formula & case & functional & E_⊥(Sn) at t = 10.17 fs [eV] & E_⊥(Sn) at t = 21.6 fs [eV] & E_⊥(Sn) at t = 33.82 fs [eV] & E_⊥(Sn) at t = 44.66 fs [eV] & E_⊥(Sn) at t = 58.66 fs [eV] & E_⊥(Sn) at t = 71.81 fs [eV] \\
\hline
rutile-phase SnO2(110), bare & recoil ejection of Sn from the surface, one trajectory with 16.08 eV imparted along the outward normal to Sn lying 1.59 Å below the uppermost atom and held to the surface by 5 Sn-O bonds, 1.29 nm² surface cell at 0 K & r2SCAN molecular dynamics & 14.67 & 12.62 & 11.04 & 9.95 & 7.98 & 6.11 \\